Calculated properties

When t-HfO$_2$ (space group P42/nmc) with 6.25% Sn on cation sites and 3.12% uncompensated V_O per O site (fully relaxed, single Hf$_{30}$Sn$_2$O$_{62}$ SQS) is calculated with r2SCAN+rVV10 (remark: not checked against measurements; the tetragonal cell is distorted, and is tetragonal only on average; the cell is held, and may deform if free), the ε$_∞$ (mean) is 4.90.
We ran PBEsol on (Al, Ta)-codoped t-Hf$_{0.5}$Zr$_{0.5}$O$_2$ (P42/nmc) with dopants on 12.5% and 12.5% of cation sites, respectively (fully relaxed, single Hf$_{12}$Zr$_{12}$Al$_4$Ta$_4$O$_{64}$ SQS) (remark: not checked against measurements; the tetragonal cell is distorted, and is tetragonal only on average) and found that its ε$_∞$ (mean) is 5.16.